Computed values

Calculations on Tl3Mo10O30 (C2/m) with r2SCAN+U yield a total m_s (with SOC) of 1.00 μB per formula unit.
With HSE06, we obtain for NaIrPbH6 (F-43m) a theoretical VBM–CBM gap of 2.94 eV.
With r2SCAN, we obtain for La6Ir2PtAu3 (C2/m) a modulus of rigidity of 25.8 GPa, an elastic modulus (E) of 68.6 GPa, a Poisson's ratio ν of 0.33, a theoretical density of 9.84 g cm⁻³, a bulk modulus of elasticity of 66.1 GPa and a universal anisotropy index (5G_V/G_R + K_V/K_R − 6) of 0.77.
With r2SCAN+rVV10, we obtain for HfF4·3H2O (P2_1/c) an elastic constant C46 of -9.9 GPa.